## zinc-blende InP (F-43m), Mg on In's site next to P on In's site, charge +1, Cs symmetry, local vibrational mode: the 11th highest of 12 found about its light atoms, in a phonon gap
r²SCAN results
remark: further local modes may be missing
displacement angle θ relative to ⟨100⟩ (defect P): 18 deg

## cubic Y2O3 (Ia-3), nitrogen-aluminum pair (N_O–Al_Y), charge +3, C1 symmetry, local vibrational mode: the 3rd highest of 6
r²SCAN results
displacement angle θ relative to ⟨100⟩ (defect Al): 15 deg